| crystal | space group | system | method | remark | isotropic ¹³C hyperfine coupling constant [MHz] | anisotropic ¹³C HFC A$_{aniso}$ (A∥ = A$_{iso}$ + 2A_aniso) [MHz] |
|---|---|---|---|---|---|---|
| 4H-SiC | P63mc | interstitial Ni, 4H polytype, charge +2, spin 1, about C3v symmetry, nucleus: C with 4 Si at 1.91 to 1.95 Å and 1 Ni at 2.26 Å, 2.26 Å from the atom with the most spin, mean of 3 alike | r2SCAN on HSE06 geometries | in a test radical the isotropic part was over 25% off the all-electron value | 24.2 | 5.86 |